Calculated properties

The (001) surface of C49 TiSi2 (Cmcm) (8.8 Å film) was studied in revPBE, where its vacuum work function equals 4.2 eV. Measurements on TiSi2 (Fddd) find a work function of 3.95 eV.